First-principles data

| Formula | Method | Result |
|---|---|---|
| R-3m NaScO2(10-14) on P42/mnm SnO2(110) | r2SCAN+rVV10 with HSE06 band edges | ΔE_v (NaScO₂ relative to SnO₂) 0.163 eV; ΔE_c (NaScO₂ relative to SnO₂) 3.10 eV |
| ZnIn₂Te₄(001) covered by YCuO₂(11-22), lattice match 2 | r2SCAN+rVV10 with HSE06 band edges | ΔE_v (YCuO₂ relative to ZnIn₂Te₄) -0.602 eV; ΔE_c (YCuO₂ relative to ZnIn₂Te₄) 1.88 eV |